Simulation summary

Bi2Sb2Se3Te3 (Cm) by PET-OMAD-S+D3(BJ) (machine-learned potential) -> volume 28.2 Å³ per atom
Sn₃Si (P4̄m2) by PET-OMat-S (machine-learned potential) -> elastic Debye temperature 236.8 K
(101̄0) PbCdTe₂ surface (R3̄m), d_slab = 6.5 Å by PBE -> mean distance to the nearest neighbour 2.906 Å, distance between the film's outermost nuclei 5.367 Å, shortest distance between two atoms 2.753 Å
Cu₂ZnO₄ (Fddd), cadmium replacing copper, 1 out of 8 by PBE -> calculated widest gap near the Fermi level 0.279 eV
Zr₂CN (R3̄m), molybdenum replacing zirconium, 1 out of 14 by PBEsol -> lattice constant a 3.247 Å, lattice constant c 15.94 Å, mean distance from the doped site to its 6 nearest neighbours 2.279 Å, change in volume per atom -1.370 %
beta-Ga2O3 (C2/m), (100) surface, 5.9 Å film by LDA -> ionization potential 7.34 eV
TaNbWSe4S2, neutral Se vacancy (site 2 of 4) in a sheet, 27-atom cell, from the pure elements by PBE (remark: doubtful: it includes the strain energy of another functional's geometry) -> formation energy 2.60 eV
SiGe (C2/m), antimony replacing germanium (site 3 of 3), dopant: Sb, 5.56% by r²SCAN -> lattice constant a 17.17 Å, lattice constant b 3.933 Å, lattice constant c 7.887 Å, mean distance from the doped site to its 4 nearest neighbours 2.593 Å, change in volume per atom 1.176 %
(101̄1) PdNi₄ surface (R3̄m), d_slab = 8.9 Å by MACE-MPA-0 (machine-learned potential) -> surface energy 2.23 J/m²
ScGaAl₂O₆ (R3) by PW91 (remark: doubtful) -> hole mass (harmonic mean over directions) 4.502 m_e
Ta3CN2 (Amm2) by PBEsol -> volume 11.5 Å³ per atom
AlGa₅Se₃S₃, 2D slab by PBE -> mean distance to the nearest neighbour 2.412 Å, height between the outermost atoms 4.738 Å, lattice constant a 6.437 Å, mean distance from Al to its 4 nearest neighbours 2.449 Å, mean distance from Ga to its 4 nearest neighbours 2.439 Å
WMoS₂Se₂ (P6̄m2), gallium replacing tungsten, 1 out of 4 by PET-OMat-S+D3(BJ) (machine-learned potential) -> substitution energy 3.56 eV
Nb₃AlC₂ (P6₃/mmc), neutral niobium-on-aluminum antisite, 48-atom supercell, referenced to the pure elements by PW91 (remark: doubtful: it includes the strain energy of another functional's geometry) -> formation energy 1.74 eV
(010) Cd₃SeTe₂ surface (Imm2), d_slab = 13.5 Å by r²SCAN -> electron affinity 4.12 eV
Li₂PbMgP₂O₈ (P3̄), nitrogen replacing oxygen (2-fold site), dopant: N, 4.17% by PBE -> lattice constant a 5.053 Å, lattice constant c 7.096 Å, mean distance from the doped site to its nearest neighbour 1.662 Å, change in volume per atom 0.979 %